DFT (PBEsol) gives a fluorine substitutional on nitrogen ($\mathrm{F_{N}}$) (next to 2 Nb and 3 Ta) in TaNbN$_2$ in P321, #150 (1 in 18) a ΔE$_{sub}$ of 2.11 eV. r²SCAN+rVV10 gives Sb substituting for Mo in D019 MoCo3 in P63/mmc (1 in 6) (remark: doubtful: it includes the strain energy of another functional's geometry) a ΔE$_{sub}$ of 0.70 eV. MACE-MPA-0 (machine-learned potential) gives a germanium substitutional on antimony ($\mathrm{Ge_{Sb}}$) in ZrPd$_2$Sb in P6$_3$/mmc, #194 (1 in 8) a ΔE$_{sub}$ of 0.03 eV. MS-PBEl predicts that Zr substituting for Sc in LiSc2RuO6 in P21/c (1 in 8) (remark: not the ground state; doubtful: it includes the strain energy of another functional's geometry) has a ΔE$_{sub}$ of -0.68 eV.